{"compound": "hexagonal TbH3O3", "system": "(0001) surface, 8.8 Å film", "method": "r²SCAN", "largest local spin magnetic moment μ_spin [μB]": 5.948}
{"compound": "Fe4Co2PdNi", "space_group": "P4mm", "system": "substitutional ruthenium impurity at the cobalt site (Ru_Co) (13-fold site), 25% Ru", "method": "PBEsol", "largest local spin magnetic moment μ_spin [μB]": 2.702}
{"compound": "KH2NiPO5", "space_group": "Pmn21", "method": "HSE06", "largest local spin magnetic moment μ_spin [μB]": 1.764}
{"compound": "MnCl4", "space_group": "C2/c", "method": "r²SCAN+rVV10", "largest local spin magnetic moment μ_spin [μB]": 2.826}
{"compound": "Tl2MnSnCl6", "space_group": "R-3", "system": "(11-20) surface, 14.8 Å film", "method": "BEEF-vdW", "remark": "not the ground state", "largest local spin magnetic moment μ_spin [μB]": 4.442}
{"compound": "Cs6Cd6SCl11Br6", "space_group": "C2/m", "method": "PBEsol", "largest local spin magnetic moment μ_spin [μB]": 0.613}
{"compound": "Cs3OsO4", "space_group": "I4/mmm", "method": "HSE06", "largest local spin magnetic moment μ_spin [μB]": 0.603}
{"compound": "ScCr2AlS6", "space_group": "R3", "method": "PBEsol", "largest local spin magnetic moment μ_spin [μB]": 2.712}
{"compound": "VSe2", "space_group": "P-6m2", "method": "r²SCAN+SOC", "largest local spin magnetic moment μ_spin [μB]": 1.121, "magnitude of the largest atomic orbital magnetic moment [μB]": 0.008}
{"compound": "H8CdCuO4Cl4", "space_group": "P-1", "method": "LDA", "largest local spin magnetic moment μ_spin [μB]": 0.538}
{"compound": "BaLa2RuO6", "space_group": "R-3", "method": "PBEsol+SOC", "largest local spin magnetic moment μ_spin [μB]": 1.430, "magnitude of the largest atomic orbital magnetic moment [μB]": 0.030}
{"compound": "In7P4As2Sb", "space_group": "Cm", "system": "neutral indium-on-phosphorus antisite defect (In_P) (site 4 of 4), 42-atom cell", "method": "LDA", "largest local spin magnetic moment μ_spin [μB]": 0.000}